PET-OMAD-S (machine-learned potential) run on Pt2CoAl3 (P4/mmm), +1.5% uniaxial strain along [110] finished: volume = 13.3 A^3/atom
TM run on TaV2Mn (Immm) finished: DOS near E_F (about ±0.2 eV) = 0.728 states/eV per atom, mean magnitude of the group velocity on the Fermi surface = 3.950 10⁵ m/s
DFT (r2SCAN) run on Ta2NbMn3Co3Ga3 (Imm2) finished: v_t (polycrystal) = 3.439 km s⁻¹, elastic-constant Debye temperature T_D = 486.5 K
DFT (r2SCAN) run on Ti3Ni2Zn3 (P-62m) finished: mass density = 6.657 g/cc, ⟨d_NN⟩ = 2.532 Å, unit cell dimension a = 6.588 Å, lattice parameter c = 3.034 Å, average nearest-neighbor distance at the 12-coordinate Zn site = 2.784 Å